MgAgAu2Zn [P21/m, #11] / DFT-r2SCAN / plasma frequency 6.47 eV / square root of the mean-square Fermi velocity 10.6 ×10⁵ m/s / resistivity–mean free path product (ρλ) 13.0 ×10⁻¹⁶ Ω m² / minimum unscreened plasma frequency 5.72 eV / max. plasma freq. 6.85 eV / ρλ product along the best axis 11.8 ×10⁻¹⁶ Ω m²
Ru2HfSi [Cmcm, #63] / DFT-r2SCAN / plasma frequency 3.11 eV / square root of the mean-square Fermi velocity 3.11 ×10⁵ m/s / resistivity–mean free path product (ρλ) 17.1 ×10⁻¹⁶ Ω m² / minimum unscreened plasma frequency 2.80 eV / max. plasma freq. 3.48 eV / ρλ product along the best axis 15.1 ×10⁻¹⁶ Ω m²
Rb3LiCd2F9 [P-3m1, #164] / DFT-r2SCAN / plasma frequency 0.92 eV / square root of the mean-square Fermi velocity 1.68 ×10⁵ m/s / resistivity–mean free path product (ρλ) 103 ×10⁻¹⁶ Ω m² / minimum unscreened plasma frequency 0.57 eV / max. plasma freq. 1.05 eV / ρλ product along the best axis 79.9 ×10⁻¹⁶ Ω m²
HfTa4Nb [P-3m1] / DFT-r2SCAN / plasma frequency 6.12 eV / square root of the mean-square Fermi velocity 4.44 ×10⁵ m/s / resistivity–mean free path product (ρλ) 6.51 ×10⁻¹⁶ Ω m² / minimum unscreened plasma frequency 5.94 eV / max. plasma freq. 6.47 eV / ρλ product along the best axis 6.20 ×10⁻¹⁶ Ω m²
Ba2CuSnS5 [Cmc21, #36] / r²SCAN+rVV10 / plasma frequency 1.13 eV / square root of the mean-square Fermi velocity 2.03 ×10⁵ m/s / resistivity–mean free path product (ρλ) 80.0 ×10⁻¹⁶ Ω m² / minimum unscreened plasma frequency 0.52 eV / max. plasma freq. 1.82 eV / ρλ product along the best axis 32.9 ×10⁻¹⁶ Ω m²
BaOs2P2 [I4/mmm, #139] / DFT-r2SCAN / plasma frequency 3.34 eV / square root of the mean-square Fermi velocity 5.05 ×10⁵ m/s / resistivity–mean free path product (ρλ) 23.4 ×10⁻¹⁶ Ω m² / minimum unscreened plasma frequency 2.11 eV / max. plasma freq. 3.80 eV / ρλ product along the best axis 18.7 ×10⁻¹⁶ Ω m²
In4GaSn4 [P2/m, #10] / DFT-r2SCAN / plasma frequency 7.40 eV / square root of the mean-square Fermi velocity 10.3 ×10⁵ m/s / resistivity–mean free path product (ρλ) 10.1 ×10⁻¹⁶ Ω m² / minimum unscreened plasma frequency 7.24 eV / max. plasma freq. 7.66 eV / ρλ product along the best axis 9.05 ×10⁻¹⁶ Ω m²
Nb12PtAl3 [Pmmm, #47] / DFT-r2SCAN / plasma frequency 2.86 eV / square root of the mean-square Fermi velocity 2.18 ×10⁵ m/s / resistivity–mean free path product (ρλ) 14.4 ×10⁻¹⁶ Ω m² / minimum unscreened plasma frequency 2.51 eV / max. plasma freq. 3.06 eV / ρλ product along the best axis 13.0 ×10⁻¹⁶ Ω m²
Fe3Ni3B2 [P21, #4] / DFT-r2SCAN / plasma frequency 2.70 eV / square root of the mean-square Fermi velocity 2.18 ×10⁵ m/s / resistivity–mean free path product (ρλ) 18.5 ×10⁻¹⁶ Ω m² / minimum unscreened plasma frequency 2.50 eV / max. plasma freq. 2.88 eV / ρλ product along the best axis 16.4 ×10⁻¹⁶ Ω m²
PaPt3 [P63/mmc, #194] / DFT-r2SCAN / plasma frequency 3.35 eV / square root of the mean-square Fermi velocity 4.22 ×10⁵ m/s / resistivity–mean free path product (ρλ) 19.6 ×10⁻¹⁶ Ω m² / minimum unscreened plasma frequency 2.76 eV / max. plasma freq. 3.61 eV / ρλ product along the best axis 16.7 ×10⁻¹⁶ Ω m²
FeCo6Pt12 [R-3, #148] / DFT-r2SCAN / plasma frequency 3.60 eV / square root of the mean-square Fermi velocity 2.95 ×10⁵ m/s / resistivity–mean free path product (ρλ) 14.3 ×10⁻¹⁶ Ω m² / minimum unscreened plasma frequency 3.49 eV / max. plasma freq. 3.80 eV / ρλ product along the best axis 13.6 ×10⁻¹⁶ Ω m²
Pd4Sn3 [I4/mmm, #139] / DFT-r2SCAN / plasma frequency 5.65 eV / square root of the mean-square Fermi velocity 8.04 ×10⁵ m/s / resistivity–mean free path product (ρλ) 13.7 ×10⁻¹⁶ Ω m² / minimum unscreened plasma frequency 3.45 eV / max. plasma freq. 6.48 eV / ρλ product along the best axis 10.8 ×10⁻¹⁶ Ω m²
ScPTe [Pmm2, #25] / r²SCAN+rVV10 / plasma frequency 2.17 eV / square root of the mean-square Fermi velocity 4.03 ×10⁵ m/s / resistivity–mean free path product (ρλ) 49.2 ×10⁻¹⁶ Ω m² / minimum unscreened plasma frequency 0.26 eV / max. plasma freq. 3.32 eV / ρλ product along the best axis 20.1 ×10⁻¹⁶ Ω m²
YMg2Ag3 [P4/mmm, #123] / DFT-r2SCAN / plasma frequency 6.22 eV / square root of the mean-square Fermi velocity 8.47 ×10⁵ m/s / resistivity–mean free path product (ρλ) 11.5 ×10⁻¹⁶ Ω m² / minimum unscreened plasma frequency 5.74 eV / max. plasma freq. 6.44 eV / ρλ product along the best axis 10.6 ×10⁻¹⁶ Ω m²
MnCrO4 [P2/c, #13] / r²SCAN+U / plasma frequency 0.62 eV / square root of the mean-square Fermi velocity 1.26 ×10⁵ m/s / resistivity–mean free path product (ρλ) 176 ×10⁻¹⁶ Ω m² / minimum unscreened plasma frequency 0.33 eV / max. plasma freq. 0.95 eV / ρλ product along the best axis 79.9 ×10⁻¹⁶ Ω m²
ScTi4Rh5 [P4/mmm, #123] / DFT-r2SCAN / plasma frequency 4.03 eV / square root of the mean-square Fermi velocity 3.01 ×10⁵ m/s / resistivity–mean free path product (ρλ) 9.92 ×10⁻¹⁶ Ω m² / minimum unscreened plasma frequency 3.54 eV / max. plasma freq. 4.26 eV / ρλ product along the best axis 8.97 ×10⁻¹⁶ Ω m²
B19 TiPd [Pmma] / DFT-r2SCAN / plasma frequency 3.83 eV / square root of the mean-square Fermi velocity 3.12 ×10⁵ m/s / resistivity–mean free path product (ρλ) 11.5 ×10⁻¹⁶ Ω m² / minimum unscreened plasma frequency 3.70 eV / max. plasma freq. 3.94 eV / ρλ product along the best axis 10.3 ×10⁻¹⁶ Ω m²
Ba3Ag4Ga2 [C2/m, #12] / DFT-r2SCAN / plasma frequency 2.94 eV / square root of the mean-square Fermi velocity 3.93 ×10⁵ m/s / resistivity–mean free path product (ρλ) 25.2 ×10⁻¹⁶ Ω m² / minimum unscreened plasma frequency 2.31 eV / max. plasma freq. 3.48 eV / ρλ product along the best axis 20.4 ×10⁻¹⁶ Ω m²
LaFe2GeN [Cmcm, #63] / DFT-r2SCAN / plasma frequency 0.57 eV / square root of the mean-square Fermi velocity 2.23 ×10⁵ m/s / resistivity–mean free path product (ρλ) 372 ×10⁻¹⁶ Ω m² / minimum unscreened plasma frequency 0.36 eV / max. plasma freq. 0.76 eV / ρλ product along the best axis 231 ×10⁻¹⁶ Ω m²
TiNb14Cr [Cmmm, #65] / DFT-r2SCAN / plasma frequency 5.47 eV / square root of the mean-square Fermi velocity 4.18 ×10⁵ m/s / resistivity–mean free path product (ρλ) 7.53 ×10⁻¹⁶ Ω m² / minimum unscreened plasma frequency 4.51 eV / max. plasma freq. 6.62 eV / ρλ product along the best axis 5.24 ×10⁻¹⁶ Ω m²
C14 CaAl2 / DFT-r2SCAN / plasma frequency 4.68 eV / square root of the mean-square Fermi velocity 6.15 ×10⁵ m/s / resistivity–mean free path product (ρλ) 14.6 ×10⁻¹⁶ Ω m² / minimum unscreened plasma frequency 4.05 eV / max. plasma freq. 4.96 eV / ρλ product along the best axis 13.5 ×10⁻¹⁶ Ω m²
ordered Cr2Ga0.5Al0.5 [P4/mmm, #123] / DFT-r2SCAN / plasma frequency 1.32 eV / square root of the mean-square Fermi velocity 2.28 ×10⁵ m/s / resistivity–mean free path product (ρλ) 76.3 ×10⁻¹⁶ Ω m² / minimum unscreened plasma frequency 0.72 eV / max. plasma freq. 1.54 eV / ρλ product along the best axis 58.4 ×10⁻¹⁶ Ω m²
SrLa2MgRh [P4/mmm, #123] / DFT-r2SCAN / plasma frequency 3.04 eV / square root of the mean-square Fermi velocity 4.59 ×10⁵ m/s / resistivity–mean free path product (ρλ) 26.3 ×10⁻¹⁶ Ω m² / minimum unscreened plasma frequency 2.54 eV / max. plasma freq. 3.26 eV / ρλ product along the best axis 23.2 ×10⁻¹⁶ Ω m²
SrCaCuTe3 [Cmcm, #63] / r²SCAN+rVV10 / plasma frequency 1.99 eV / square root of the mean-square Fermi velocity 2.89 ×10⁵ m/s / resistivity–mean free path product (ρλ) 37.3 ×10⁻¹⁶ Ω m² / minimum unscreened plasma frequency 1.21 eV / max. plasma freq. 2.63 eV / ρλ product along the best axis 22.7 ×10⁻¹⁶ Ω m²